Computed values

LDA predicts that trigonal LuF3 (lutetium(III) fluoride) [P-3m1] (+1.5% shear, axes [1-100] and [11-20]) has a computed smallest direct gap of 6.578 eV.
HSE06@PBE gives tetragonal YNbO4 (yttrium orthoniobate) [P-4m2] (at a pressure of 5 GPa) a computed smallest direct gap of 4.161 eV. Experiment gives YNbO4 (C2/c) at ambient pressure an optical gap of 4.3 eV (luminescence excitation spectrum).
PBE predicts that rhombohedral ordered Mg0.5Zn0.5Si0.5Ge0.5O3 [R3] ((0001) plane strained biaxially by +3%) has a computed smallest direct gap of 2.987 eV.
TASK gives tetragonal ordered PbHf0.5Ti0.5O3 [P4/mmm] a computed smallest direct gap of 2.444 eV.